G0W0 with spin-orbit coupling gives Mg<sub>4</sub>Se<sub>3</sub>Te in R3m a calculated bandgap energy of 3.12 eV. DFT-HSE06 predicts that chalcopyrite MgSb<sub>2</sub>Sn has a calculated bandgap energy of 1.03 eV. r2SCAN+rVV10 gives SeTeW in C2/m an enthalpy of formation of -0.35 eV per atom. r2SCAN+U gives gamma-Fe<sub>2</sub>O<sub>6</sub>W a modulus of elasticity in shear of 85 GPa and a modulus of elasticity of 224 GPa. DFT-r2SCAN predicts that the (100) surface of In<sub>5</sub>O<sub>8</sub>Zn in F-43m has an electron work function of 3.76 eV. DFT-r2SCAN gives cubic double perovskite barium zinc tungstate a largest principal value of the r2SCAN BTE lattice thermal conductivity tensor at 300 K of 4.56 W/(m·K). DFT-r2SCAN gives O<sub>4</sub>RuZn in P2/c a compression modulus of 162 GPa. DFT-r2SCAN gives the (211) surface of CaPd3O4 in Pm-3n an electron work function of 4.87 eV.